First-principles data

[r²SCAN] beta-KSiH3 (Pnma): density = 1.46 g/cm³, E_hull (compound itself excluded from the hull) = 38 meV/atom, cohesive energy Ec = 2.69 eV per atom
[r²SCAN] monoclinic WMoO6 (Pc, no. 7): heat of formation = -2.2 eV per atom
[B3LYP] CaGe3Se4 (P1): theoretical minimum direct band gap = 2.52 eV, theoretical band gap including spin-orbit coupling = 2.12 eV, density = 4.38 g/cm³, E_hull (compound itself excluded from the hull) = 78 meV/atom
[HSE] orthorhombic YHf3N5 (Cmcm, no. 63), temperature: 300: lattice thermal conductivity along the most conductive direction at 300 K from the Boltzmann transport equation with HSE06 = 22.24 W m⁻¹ K⁻¹, isotropic average of κl at 300 K in the absence of isotopic disorder (HSE06 Boltzmann transport calculation) = 14.44 W m⁻¹ K⁻¹, fraction of the scattering of heat-carrying phonons arising from four-phonon (4ph) processes in an HSE06 Boltzmann transport calculation at 300 K = 6.3 %, phonon mean free path at 50% cumulative lattice thermal conductivity at 300 K (BTE, HSE06) = 30.3 nm, a-axis lattice thermal conductivity at 300 K (BTE, HSE06) = 22.24 W m⁻¹ K⁻¹, lattice thermal conductivity κb at 300 K from HSE06 BTE calculations = 12.99 W m⁻¹ K⁻¹